First-principles data

According to r2SCAN-D4//ωB97X-D3(BJ), gaseous CoCp(SMe2)⁺ (quartet, cation of: (cyclopentadienyl)(dimethyl sulfide)cobalt) (remark: the doublet is spin-contaminated, so the true gap may differ much) has an electronic energy of the doublet relative to the quartet of 0.24 eV.